* Ba2HgSb2 (Cmc21), (100) surface, 4.9 Å film: DFT-PBEsol electron affinity 1.63 eV
* LaOBr, (101) film, about 14 Å thick, with Sb for the outermost La: DFT (r2SCAN) electron affinity 3.08 eV
* (001)-oriented AuCuSeS3 surface (P21/m), 15.3-Å-thick slab: r²SCAN+rVV10 electron affinity 4.63 eV
* (100)-oriented ordered Cd0.8Zn0.2S0.8Se0.2 surface (Imm2), 8.1-Å-thick slab: HISS+SOC electron affinity 3.80 eV
* (110)-oriented chalcopyrite Ga0.5Al0.5As surface, 18.0-Å-thick slab: mBEEF electron affinity 4.21 eV
* (110)-oriented BaSrAgBi surface (F-43m), 11.5-Å-thick slab: DFT-PBEsol electron affinity 2.86 eV
* GeAs2, neutral V_Ge center (site 2 of 2) in a sheet, 48-site supercell: HISS electron affinity 5.10 eV
* ordered WSe0.5Te1.5 (Pmc21), sheet, number of layers: 2: DFT (LDA) (remark: doubtful) electron affinity 3.66 eV
* (110)-oriented ordered Cd0.5Hg0.5S surface (I-42d), 4.1-Å-thick slab: HISS electron affinity 3.72 eV
* (100)-oriented CaPSe3 surface (P21/c), 11.3-Å-thick slab: hybrid DFT (HSE06) electron affinity 3.09 eV
* CrI3 (R-3), sheet, 1-layer-thick film: r²SCAN+rVV10 electron affinity 4.59 eV
* Ga3P2As (C2/m), (100) surface, 11.8 Å film: DFT (LDA) electron affinity 4.25 eV
* (100)-oriented ordered Mg0.4Cd0.6Se0.4Te0.6 surface (I-4m2), 4.5-Å-thick slab: DFT (r2SCAN) electron affinity 3.61 eV
* (11-20)-oriented CaAlSiH surface (P3m1), 6.2-Å-thick slab: r²SCAN+rVV10 electron affinity 3.87 eV
* MgSnAt4, sheet: DFT-PBEsol electron affinity 3.50 eV
* Ga3SeS2 (Cm), sheet, number of layers: 2: TM (remark: doubtful) electron affinity 3.57 eV
* (100)-oriented Na2TlPS4 surface (I-42m), 14.1-Å-thick slab: hybrid DFT (HSE06) electron affinity 2.96 eV
* SiBiTe3, neutral V_Te center in a sheet, 30-site supercell: hybrid DFT (HSE06) electron affinity 4.08 eV
* BeCd2ZnS4 (R3m), (11-20) surface, 3.8 Å film: hybrid DFT (HSE06) electron affinity 3.23 eV
* beta-CsBiS2 (P21/c), (001) surface, 7.2 Å film: DFT-PBEsol electron affinity 2.50 eV
* (010)-oriented ordered In0.75Ga0.25P0.25Sb0.75 surface (Cm), 8.8-Å-thick slab: GAM electron affinity 3.69 eV
* In2Te5 (C2/m), sheet, 2 layers: r²SCAN+D3(BJ) electron affinity 3.99 eV
* MnS2, sheet: r²SCAN+rVV10 electron affinity 5.44 eV
* CBiO3 (R-3m), sheet, 1 layer: r²SCAN+D3(BJ) electron affinity 2.77 eV